Calculated properties

Crystal	Space group	Case	Functional	Calculated widest gap near the Fermi level [eV]	Calculated gap between filled and empty levels [eV]
trigonal HgPo	No. 152	cadmium incorporated on the mercury sublattice, 16.7% Cd-doped	r2SCAN	0.498	0.498
CdInGaSe2Te2	C2	neutral Te vacancy, 35-atom cell	HSE06	1.817	1.817